crystal	space group	functional	result
cubic intermetallic MnIr₃	No. 221	r2SCAN	magnetic moment 0.00 μB/atom
tetragonal indium gallium nitride InGaN₂	No. 122	r2SCAN	density 6.62 g/cm³; cohesive energy 4.05 eV/atom
cubic scandium bismuth antimonide Sc₄BiSb₃	No. 221	r2SCAN+rVV10	density 6.12 g/cm³; energy above competing phases 7 meV/atom; cohesive energy 4.53 eV/atom; states at Fermi level 0.15 per eV per atom
tetragonal lanthanum bismuth nickel oxide LaBi₄Ni₂O₄	No. 139	r2SCAN+rVV10	volume 19.0 Å³/atom
Ta7MoN8	P-6m2	PBEsol	formation energy -1.24 eV/atom
monoclinic MgUHf₂₂O₂₄N₁₆	No. 6	r2SCANh	calculated least direct gap 2.74 eV; density 8.96 g/cm³; energy above competing phases 30 meV/atom
monoclinic scandium zirconium sulfide Sc₂Zr₃S₉	No. 12	r2SCAN	calculated least direct gap 1.26 eV
ZrZnGa22As24	P1	r2SCAN	formation energy -0.44 eV/atom